First-principles data

According to transition-state theory on optB88-vdW//r2SCAN+rVV10, the reaction O-H* + InMe3 → O-InMe2* + CH4 (InMe3 = trimethylindium) at a full inhibitor layer of butanethiol (bound by BuSH + OH* → C4H9S* + H2O; 3.3 per nm²), less one molecule per cell, on a-HfO2 (6.7 OH/nm²) (cell footprint 1.19 nm², gas pressure set to 10 Pa) (remark: not checked against measurements; one patch of a glass that a learned potential made; with estimated vibrations) has a log10 of the net rate per site in s⁻¹ at 150 °C, ignoring competing reactions of 2.6, a log10 of the net rate per site in s⁻¹ at 250 °C, ignoring competing reactions of 1.8 and a log10 of the net rate per site in s⁻¹ at 350 °C, ignoring competing reactions of 1.2.

According to transition-state theory on r2SCAN+rVV10, the reaction Hf(NMe2)4 → C8H23HfN4* + H* (by C-H scission; Hf(NMe2)4 = tetrakis(dimethylamido)hafnium) at a full inhibitor layer of butyltrihydroxysilane (bound by Si(nBu)(OH)3 → SiC4H11O3* + ½ H2; 5.4 per nm²) on bare copper(111) (cell footprint 1.48 nm², gas pressure set to 10 Pa) (remark: not checked against measurements; a surface atom is drawn up, over an unknown barrier; from a constrained structure, not a true saddle; the final products' energy is unknown; the reference layer relaxed to a lower form; with estimated vibrations) has a log10 of the net rate per site in s⁻¹ at 150 °C, ignoring competing reactions of -38.5, a log10 of the net rate per site in s⁻¹ at 250 °C, ignoring competing reactions of -32.2 and a log10 of the net rate per site in s⁻¹ at 350 °C, ignoring competing reactions of -27.8.

At the transition-state theory on rev-vdW-DF2//r2SCAN+rVV10 level, the reaction [C6H5O]* + MoCl5 → Cl* + [C6H5O]MoCl4 at a full inhibitor layer of phenol (bound by phenol → C6H5O* + ½ H2; 5.6 per nm²) on clean TiN(100) surface (cell footprint 1.78 nm², gas pressure set to 10 Pa) (remark: not checked against measurements; from a constrained structure, not a true saddle; its electronic state is in doubt; the adsorbed precursor is ionized, so this holds only at about one per cell; the final products' energy is unknown; with estimated vibrations) shows a log10 of the net rate per site in s⁻¹ at 250 °C, ignoring competing reactions of -54.2, a log10 of the net rate per site in s⁻¹ at 400 °C, ignoring competing reactions of -42.6 and a log10 of the net rate per site in s⁻¹ at 550 °C, ignoring competing reactions of -35.3.

At the transition-state theory on optB88-vdW//r2SCAN+rVV10 level, the reaction [C8H17O3P]H* + HfCl4 → [C8H17O3P]HfCl3* + HCl at a full inhibitor layer of octylphosphonic acid (bound by OctPO3H2 + OH* → PC8H18O3* + H2O; 4.1 per nm²), less one molecule per cell, on a-SiO2 (4.1 OH/nm²) (cell footprint 1.45 nm², gas pressure set to 10 Pa) (remark: not checked against measurements; a higher saddle may lie on the way; from a constrained structure, not a true saddle; one patch of a glass that a learned potential made; the products lie above the transition state; the reference layer relaxed to a lower form; the separated products may be too high; the slab has a lower form; with estimated vibrations) shows a log10 of the net rate per site in s⁻¹ at 150 °C, ignoring competing reactions of 3.4, a log10 of the net rate per site in s⁻¹ at 250 °C, ignoring competing reactions of 2.8 and a log10 of the net rate per site in s⁻¹ at 350 °C, ignoring competing reactions of 2.4.

At the transition-state theory on rev-vdW-DF2//r2SCAN+rVV10 level, the reaction HfCl4 → HfCl3* + Cl* at a full inhibitor layer of (dimethylamino)dimethyl(3,3,3-trifluoropropyl)silane (bound by SiMe2(C2H4CF3)(NMe2) → SiC7H15NF3* + ½ H2; 1.9 per nm²), less one molecule per cell, on bare ruthenium(0001) (cell footprint 1.57 nm², gas pressure set to 10 Pa) (remark: not checked against measurements; an unconfirmed saddle; the inhibitors move aside, over an unknown barrier; the product can fall back, so it assumes a further step that takes 1 s; with estimated vibrations) shows a log10 of the net rate per site in s⁻¹ at 150 °C, ignoring competing reactions of -0.4, a log10 of the net rate per site in s⁻¹ at 250 °C, ignoring competing reactions of -0.2 and a log10 of the net rate per site in s⁻¹ at 350 °C, ignoring competing reactions of -0.1.

At the transition-state theory on optB88-vdW//r2SCAN+rVV10 level, the reaction HfCl4 → HfCl3* + Cl* at a full inhibitor layer of CF3C2H4SH (bound by CF3C2H4SH → C3H4SF3* + ½ H2; 6.1 per nm²) on bare tungsten(110) (cell footprint 1.48 nm², gas pressure set to 10 Pa) (remark: not checked against measurements; a higher saddle may lie on the way; a product has no bond to the surface, and might desorb; an inhibitor lifts off the surface, over an unknown barrier; from a constrained structure, not a true saddle; includes a rearrangement of the surface; the inhibitors move aside, over an unknown barrier; the top may be a constrained point on the way into the layer; with estimated vibrations) shows a log10 of the net rate per site in s⁻¹ at 150 °C, ignoring competing reactions of -34.9, a log10 of the net rate per site in s⁻¹ at 250 °C, ignoring competing reactions of -28.5 and a log10 of the net rate per site in s⁻¹ at 350 °C, ignoring competing reactions of -24.1.